Within GGA-PBEsol, Mg2CdZn2Se5(100) surface (Imm2) (thickness t = 6.2 Å) is found to have an electron affinity of 3.69 eV.

A Cl-for-O substitution (site 3 of 3) in Ba4AgAuO6 (Cmcm) (substituted fraction x = 1/12) was studied in SevenNet-0+D3(BJ) (machine-learned potential), where its substitutional energy equals 0.22 eV.

FeCo6Ga5(010) surface (Cmmm) (thickness t = 12.1 Å) was studied in HSE06 hybrid DFT (remark: doubtful: it includes the strain energy of another functional's geometry), where its surface energy per unit area equals 1.01 J/m^2.

Within HISS, the (101) surface of CaWO4 (I41/a) (9.5 Å film) (remark: doubtful: it includes the strain energy of another functional's geometry) is found to have a surface energy per unit area of 0.62 J/m^2.